{"formula": "lithium scandium rhodium antimonide (LiScRhSb)", "sg": "#216", "case": "neutral V_{Sb} defect, supercell of 64 atoms", "xc": "r2SCAN+D3(BJ)", "remark": "doubtful: the moment doesn't fit the electron count, so bands are partly filled on this k-mesh", "net μ_spin per cell [μB]": 3.25, "largest local spin magnetic moment μ_spin [μB]": 0.129}
{"formula": "HfTiNbSn", "sg": "P4mm", "case": "(110) surface, 9.9 Å film", "xc": "PBEsol", "E_vac − E_F [eV]": 4.43}
{"formula": "intermetallic Co₂Ag₂Cu₃", "sg": "#8", "case": "Pb_{Ag} defect (next to 4 Ag, 5 Co and 3 Cu), 1-in-10 replacement", "xc": "HSE12s", "DOS near E_F (about ±0.4 eV) [states/eV per atom]": 0.238}
{"formula": "GdCuGe", "sg": "P63/mmc", "xc": "PBEsol+SOC", "DOS near E_F (about ±0.4 eV) [states/eV per atom]": 0.518, "largest local spin magnetic moment μ_spin [μB]": 6.759, "maximum on-site orbital magnetic moment (absolute value) [μB]": 0.047}
{"formula": "yttrium rhodium platinum boride (YRh₂PtB)", "sg": "#10", "case": "Zr_{Y} defect, 1-in-6 replacement", "xc": "HISS", "DOS near E_F (about ±0.4 eV) [states/eV per atom]": 0.256}
{"formula": "ordered Ga₀.₁₂₅Al₀.₈₇₅P₀.₅As₀.₅", "sg": "#1", "case": "neutral V_{P} defect (site 4 of 4), supercell of 32 atoms", "xc": "r²SCAN", "remark": "doubtful", "net μ_spin per cell [μB]": 0.333, "largest local spin magnetic moment μ_spin [μB]": 0.046}
{"formula": "beryllium zinc tin arsenide (BeZnSn₂As₄)", "sg": "#82", "case": "(100) surface, 14.3-Å-thick slab", "xc": "HISS+SOC", "VBM depth below vacuum [eV]": 5.35}
{"formula": "monoclinic indium orthotantalate", "case": "(001) surface, 10.3-Å-thick slab", "xc": "LDA", "electron affinity χ [eV]": 4.40}
{"formula": "NaGeSbO₅", "sg": "#15", "xc": "r2SCAN+D3(BJ)", "calculated maximum gap around the Fermi energy [eV]": 2.987, "calculated energy of the lowest unoccupied state relative to the highest occupied state [eV]": 2.987}
{"formula": "intermetallic Au₃Cu", "sg": "#221", "case": "Ag_{Au} defect, 1-in-24 replacement", "xc": "HSE06", "energy of substitution [eV]": 0.01}
{"formula": "calcium gold silicide (CaAu₂Si₂)", "sg": "#139", "case": "(100) surface, 6.5-Å-thick slab", "xc": "HSE06", "E_vac − E_F [eV]": 4.16}
{"formula": "OsTeSe", "sg": "P2/m", "xc": "PBEsol", "average volume per atom [A^3/atom]": 20.6}
{"formula": "TaPtTe5", "sg": "P21/m", "xc": "BEEF-vdW", "DOS near E_F (about ±0.4 eV) [states/eV per atom]": 0.283}
{"formula": "MoBr₂Cl₂", "sg": "#12", "xc": "PBEsol+DMFT", "maximum PM-phase persistent d-shell moment [μB]": 0.765, "maximum instantaneous local moment of a d shell [μB]": 1.838, "mass enhancement m*/m": 1.643}
{"formula": "nickel arsenide (Ni₅As)", "sg": "#12", "case": "(110) surface, 8.1-Å-thick slab", "xc": "r²SCAN", "calculated band gap [eV]": 0.00}
{"formula": "ordered InP₀.₇₅As₀.₁₂₅Sb₀.₁₂₅", "sg": "#38", "case": "neutral V_{In} defect (next to 1 As, 2 P and 1 Sb), 32-atom supercell, referenced to the pure elements", "xc": "MS0", "remark": "doubtful: it includes the strain energy of another functional's geometry", "E_f [eV]": 2.59}
{"formula": "yttrium scandium nitride (YScN₂)", "sg": "#12", "case": "(010) surface, 9.9-Å-thick slab", "xc": "PBEsol", "surface energy per unit area [J/m^2]": 2.31}
{"formula": "intermetallic MnFe₃Ni₈", "sg": "#22", "case": "neutral V_{Fe} defect (next to 2 Mn and 10 Ni), supercell of 36 atoms", "xc": "BEEF-vdW", "DOS near E_F (about ±0.4 eV) [states/eV per atom]": 0.990, "electron spin polarization in an energy window around E_F [%]": -44.74, "net μ_spin per cell [μB]": 45.88, "largest local spin magnetic moment μ_spin [μB]": 3.246}
{"formula": "ordered Hf₀.₈Zr₀.₂S₁.₆Te₀.₄", "sg": "#12", "xc": "rVV10", "E_f [eV atom⁻¹]": -1.49}
{"formula": "CaYCuSTe₂", "sg": "#63", "xc": "CAM-B3LYP", "calculated maximum gap around the Fermi energy [eV]": 4.239, "calculated energy of the lowest unoccupied state relative to the highest occupied state [eV]": 4.239}
{"formula": "α-PbCl2-type manganous fluoride", "case": "(001) surface, 10.3-Å-thick slab", "xc": "HSE06", "remark": "not the ground state; doubtful: the cells may differ in a second way, such as a distortion that only some of them made, so their differences needn't come from the stated change", "electron affinity χ [eV]": 3.08}
{"formula": "Zn3Se2Te", "sg": "P63mc", "xc": "BEEF-vdW", "elastic stiffness coefficient c13 [GPa]": 25.32, "elastic stiffness coefficient c33 [GPa]": 97.46, "elastic stiffness coefficient c44 [GPa]": 19.40, "Poisson's ratio (Voigt–Reuss–Hill average)": 0.290}
{"formula": "YHBrI", "case": "neutral V_{H} defect in a sheet, supercell of 36 atoms", "xc": "PBEsol", "calculated maximum gap around the Fermi energy [eV]": 1.988, "calculated energy of the lowest unoccupied state relative to the highest occupied state [eV]": 0.570}
{"formula": "US2O9", "sg": "P-1", "case": "N substituting for O (site 1 of 9), 1 in 18", "xc": "N12", "remark": "doubtful: it includes the strain energy of another functional's geometry", "energy of substitution [eV]": 4.91}
{"formula": "intermetallic SrIrIn₂Ga₂", "sg": "#51", "case": "neutral Irᵢ defect, supercell of 24 atoms", "xc": "BLYP", "DOS near E_F (about ±0.4 eV) [states/eV per atom]": 0.231}
{"formula": "Ru2Rh3Co5", "sg": "P3m1", "xc": "WC", "remark": "doubtful: it includes the strain energy of another functional's geometry", "E_f [eV atom⁻¹]": 0.09}
{"formula": "Mg3RhCu2", "case": "(110) film, about 9 Å thick", "xc": "WC", "remark": "doubtful", "DOS near E_F (about ±0.2 eV) [states/eV per atom]": 0.635}
{"formula": "CaLa3Se4", "sg": "Pm-3m", "case": "neutral Se vacancy (next to 6 La), 32-atom cell", "xc": "PBEsol", "DOS near E_F (about ±0.4 eV) [states/eV per atom]": 0.547}
{"formula": "MgCo4Ga3", "sg": "R-3m", "case": "Si substituting for Ga (8-fold site), 1 in 12", "xc": "r²SCAN", "energy of substitution [eV]": -0.72}
{"formula": "zinc lead sulfide (ZnPb₃S₄)", "sg": "#2", "xc": "PET-OMAD-S (machine-learned potential)", "average volume per atom [A^3/atom]": 23.2}
{"formula": "Bi₂AsSe", "sg": "#166", "case": "(101̄0) surface, 10.6-Å-thick slab", "xc": "r2SCAN+D3(BJ)+SOC", "DOS near E_F (about ±0.2 eV) [states/eV per atom]": 0.302}
{"formula": "titanium silicide (Ti₃Si₂)", "sg": "#127", "xc": "SOGGA", "E_f [eV atom⁻¹]": -0.89}